DFT results

rhombohedral LiAgCl2 (space group R-3m, rhombohedral) was studied in r2SCAN meta-GGA, where its volume equals 19.2 Å³ per atom.

Within HSEsol, trigonal AlB2As3 (space group P-3m1, trigonal) is found to have a calculated band gap of 0.00 eV.

Measurements on HfSi (Pnma) find a formation enthalpy of -34 kcal/mol (298 K, listed as formation energy). Within DFT (PBE), FeB-type HfSi (space group Pnma) (remark: doubtful: it includes the strain energy of another functional's geometry) is found to have an energy of formation of -0.80 eV per atom.

Within PBE+U, rhombohedral Pb3PdVO6 (space group R-3c, rhombohedral) is found to have a net moment of 0.19 μB per atom.

Within DFT (PBEsol), tetragonal PbAl2SnO6 (space group I-42m, tetragonal) is found to have an energy of formation of -2.11 eV per atom.

trigonal InGaAlSb3 (space group P3m1, trigonal) was studied in PET-MAD-S 1.6 (machine-learned potential), where its bulk modulus equals 47 GPa.

Within r2SCAN meta-GGA, hexagonal manganese telluride (MnTe) (space group P6_3/mmc, hexagonal) (at 2 GPa) (remark: doubtful) is found to have a density of states within about 0.2 eV of the Fermi level of 0.088 states/eV per atom.

rhombohedral Al7P2As5 (space group R3m, rhombohedral) was studied in PET-MAD-S 1.6 (machine-learned potential), where its lowest optical phonon at the zone centre (negative if imaginary) equals 42.38 cm⁻¹.